First-principles data

Cu substituting for Ru at the coincidence interface of RuAl(110) with Ta-terminated WC-type TaN(0001), most stable site, one solute atom per 1.51 nm², matched at 6:10 surface cells, rotated by 24.7°, TaN strained by 1.6% and -0.5%; r2SCAN meta-GGA (remark: an idealized interface, with no sites tried inside the TaN); shortest Cu-Al distance from the solute 2.60 Å; shortest Cu-Ru distance from the solute 2.87 Å; Bader charge of the Cu solute -0.68 e; Voronoi volume of the Cu solute 13.8 Å³